Simulation summary

Calculations on C₁₄H₁₄Cl₂N₂OCd (space group P1̄, #2) with rVV10 yield a computed smallest direct gap of 1.879 eV. With AK13, we obtain for Cd₆MgZnS₆Se₂ (space group Fmm2, #42) (+3.6% isotropic strain within the (010) plane) a computed smallest direct gap of 2.349 eV. With MVS, we obtain for Ag5Se2Cl (space group C2/m) (+1.6% biaxial strain in the (001) plane) a computed smallest direct gap of 2.066 eV. With PBEsol, we obtain for Na2Ga2SeTe3 (space group Fmm2) (-2.4% biaxial strain in the (010) plane) a computed smallest direct gap of 0.535 eV.